Computed values

Cu₂GeSe₃ in Cm, no. 8 was studied in PBE+D3(BJ), where its calculated band gap equals 0.00 eV. Measurements on Cu2GeSe3 (Imm2) find a band gap of 0.78 eV (direct).